* MnNi2Ge2 (space group Cmcm), (001) surface, 14.9 Å film: PBE WF 4.71 eV
* Li₂AgSn(110) (space group No. 216), 7.0 Å film: r2SCAN+rVV10 WF 4.08 eV